DFT results

Within rev-vdW-DF2, a 5-layer stack of BN in Ab Bc Ab Bc Ab stacking (sites lettered from the bottom, anions in capitals) (remark: not checked against measurements) is found to have a lattice constant (fixed at the lone layer's) of 2.509 Å, an interlayer binding energy (per interface) of 21.32 meV/Å², an electrostatic potential step (vacuum above minus below) of 0.0 mV and an out-of-plane 2D polarization (positive upward) of 0.000 pC/m.